DFT results

Calculations on BiTeSeCl4 (P-1) with rev-vdW-DF2 yield an energy of mixing ΔE_mix (reference states: BiTe2Cl4 and BiSe2Cl4, both in space group P-1) of -19.24 meV per atom.